Crystal  Symmetry  Method  Result
AlPdTh  P-62m  DFT (r2SCAN)  DOS at E_F with SOC 0.44 per eV per atom
Mn4SiSb2  I4/mcm  DFT (r2SCAN)  DOS at E_F with SOC 0.49 per eV per atom
FeNiTa2  Amm2  DFT (r2SCAN)  DOS at E_F with SOC 0.32 per eV per atom; cohesive energy including spin-orbit coupling 6.13 eV atom⁻¹
C15 NdPt2  -  DFT (r2SCAN)  DOS at E_F with SOC 0.26 per eV per atom
Hf2Mn9Nb  R-3m  DFT (r2SCAN)  DOS at E_F with SOC 0.73 per eV per atom; cohesive energy including spin-orbit coupling 3.95 eV atom⁻¹
Ga5Ir6Sc  Immm  DFT (r2SCAN)  DOS at E_F with SOC 0.27 per eV per atom
In6La2RhSn2  P4/mmm  DFT (r2SCAN)  DOS at E_F with SOC 0.38 per eV per atom
OsSc3Zn2  Cmmm  DFT (r2SCAN)  DOS at E_F with SOC 0.39 per eV per atom; cohesive energy including spin-orbit coupling 4.27 eV atom⁻¹
C3Ga3Hf2V4  C2/c  DFT (r2SCAN)  DOS at E_F with SOC 0.45 per eV per atom
MoSi2Ta2  P4/mbm  DFT (r2SCAN)  DOS at E_F with SOC 0.52 per eV per atom
Bi4Ti  P4/mcc  r²SCAN+rVV10  DOS at E_F with SOC 0.59 per eV per atom
Cu5Pt6  P1  DFT (r2SCAN)  DOS at E_F with SOC 0.67 per eV per atom; cohesive energy including spin-orbit coupling 4.70 eV atom⁻¹